Calculated properties

Task: estimate the RPBE result for Ru substituting for W at the (103)[010] symmetric tilt grain boundary in C11b WSi2 (one solute atom per 1.00 nm²) (remark: not checked against measurements).
Answer: Rice-Wang ΔW_sep per solute, most favorable free-surface site on either side of the fracture (< 0 embrittling) -1.43 eV

Q: What does DD-r²SCAN give for the F_O–Al_Mg complex in MgO in No. 225 (in its lowest form at each charge) (remark: the pair may not be bound; not checked against measurements)?
A: The (2+/0) level relative to the valence band maximum is 7.34 eV, the d(ET − EV)/dp, +2/0 level is 28 meV/GPa and the pressure coefficient of EC − ε(+2/0) is 37 meV/GPa.